DFT results

Compound, Symmetry, Theory, Net moment [μB/atom]
orthorhombic Ba4Ag3In, "Pmm2, #25", DFT (r2SCAN), 0.00
monoclinic CaMn4O8, "P2_1/c, #14", r²SCAN+U, 0.00